With r²SCAN+rVV10, we obtain for an antipolar Pbca HfO₂ (010) slab in vacuum (5 cation layers) (10.0 x 5.2 x 5.0 Å reference cell for hkl, uncovered surfaces) (remark: the same calculation in HSE06 missed its lab check; the k-mesh can miss a band edge) a mean bulk-based ionization potential (IP) of the top and bottom surfaces of 9.29 eV.

With one-shot HSE06 on r²SCAN+rVV10 orbitals and geometries, we obtain for a free-standing (011) film of 8 cation layers cut from polar orthorhombic (Pca21) Hf0.5Zr0.5O2 (polar axis c, Hf and Zr in alternate planes, with 1 × (3 O replaced by 2 N) on each face per 37 Å² cell) (remark: this method missed its lab check; the k-mesh can miss a band edge) an E_vac − E_VBM(bulk) at the positive polar surface of 7.17 eV and an IP (bulk VBM, P⁻ surface) of 7.75 eV.

With r²SCAN+rVV10, we obtain for the 12-cation-layer rutile (P42/mnm) TiO₂(001) slab in vacuum (nothing adsorbed on either face) (remark: not checked against measurements; the k-mesh can miss a band edge) an average ionization potential of the two surfaces of 6.21 eV, an electron affinity E_vac − EC (avg. of both sides) of 3.71 eV and a theoretical bandgap (counting any surface states) of 2.49 eV.

Calculations on a free-standing (01-12) film of 8 cation layers cut from α (corundum, R-3c) Al2O3 (indexed on a 4.8 × 4.8 × 13.0 Å cell, bare) with one-shot HSE06 on r²SCAN+rVV10 orbitals and geometries (remark: not checked against measurements; the k-mesh can miss a band edge) yield an average ionization potential of the two surfaces of 7.48 eV, an electron affinity E_vac − EC (avg. of both sides) of 1.62 eV and a theoretical bandgap (counting any surface states) of 5.85 eV.

With one-shot HSE06 on r²SCAN+rVV10 orbitals and geometries, we obtain for a free-standing (011) film of 4 cation layers cut from polar orthorhombic (Pca21) ZrO2 (polar axis c, bare, faces named by its polarization as cut) (remark: not checked against measurements; the film left that phase as it relaxed, and what it became depends on the search; the k-mesh can miss a band edge) an ionization energy I at the face with positive polarization charge of 7.07 eV, an ionisation potential at the negatively polarised face of 7.07 eV, an electron affinity of the positive polar surface of 1.79 eV, an E_vac − E_CBM at the negative polar face of 1.79 eV and a theoretical bandgap (counting any surface states) of 5.28 eV.

Calculations on a freestanding HfO₂ membrane with (101) faces and 6 cation layers, derived from the tetragonal P42/nmc polymorph (indexed on a 3.6 × 3.6 × 5.2 Å cell, bare, doped with 1 La for Hf and 1 interstitial H per 45 Å² cell, dopants in the middle layers) with one-shot HSE06 on r²SCAN+rVV10 orbitals and geometries (remark: not checked against measurements; the doped film is only metastable; the k-mesh can miss a band edge) yield an ionization potential (IP) at the face with the higher vacuum level of 7.89 eV, an ionisation energy I measured to the lower of the slab's two vacuum levels of 7.68 eV, a depth of the conduction band minimum below the higher of the two surface vacuum levels of 2.13 eV, an EEA on the low-vacuum-level side of the slab of 1.91 eV and a theoretical bandgap (counting any surface states) of 5.76 eV.

With one-shot HSE06 on r²SCAN+rVV10 orbitals and geometries, we obtain for a free-standing (11-20) film of 10 cation layers cut from wurtzite (P63mc) ZnO (with 2 H2O taken up on each face per 29 Å² cell) (remark: not checked against measurements; sensitive to the arrangement of H; the k-mesh can miss a band edge) an ionization potential (IP) at the face with the higher vacuum level of 6.82 eV, an ionisation energy I measured to the lower of the slab's two vacuum levels of 6.79 eV, a depth of the conduction band minimum below the higher of the two surface vacuum levels of 3.88 eV, an EEA on the low-vacuum-level side of the slab of 3.86 eV and a theoretical bandgap (counting any surface states) of 2.94 eV.

Calculations on a free-standing (110) film of 8 cation layers cut from zinc blende (F-43m) GaN (4.5 x 4.5 x 4.5 Å reference cell for hkl, uncovered surfaces) with r²SCAN+rVV10 (remark: not checked against measurements; the k-mesh can miss a band edge) yield an average ionization potential of the two surfaces of 6.01 eV, an electron affinity E_vac − EC (avg. of both sides) of 4.09 eV and a theoretical bandgap (counting any surface states) of 1.93 eV.

With one-shot HSE06 on r²SCAN+rVV10 orbitals and geometries, we obtain for an unsupported (110) nanosheet of 10 cation layers taken from cubic rock-salt MgO (Fm-3m) (2×2 surface unit cell, area 50 Å², H₂O adsorbed on both sides, 3 on each) (remark: this method missed its lab check; sensitive to the arrangement of H; the k-mesh can miss a band edge) an IE from the bulk valence band edge (higher-E_vac face) of 6.60 eV and a bulk-based ionization potential (IP) of the surface with lower E_vac of 6.46 eV.